According to r2SCAN+rVV10, (001)-oriented polar orthorhombic ZrO$_{2}$ (space group Pca2_1) between short-circuited (110)-oriented molybdenum electrodes (8 cation planes thick, bcc Mo strained to fit the film, abrupt single-domain model, polarization counted from cubic fluorite, with 1/2 O removed for each outermost cation at its top interface, polarized toward the top interface) (remark: not checked against measurements) has an out-of-plane polarization ratio P$_{mid}$-film/P$_{bulk}$ of 92 %.
According to r2SCAN+rVV10, wurtzite Ga$_{0.67}$Sc$_{0.33}$N(0001) sandwiched between short-circuited Hf(0001) electrodes (8 cation planes thick, ordered alloy with zigzag chains of the rarer cation, hcp Hf strained to fit the film, single domain) (remark: not checked against measurements; an interface reacted) has an out-of-plane polarization ratio P$_{mid}$-film/P$_{bulk}$ of 102 %.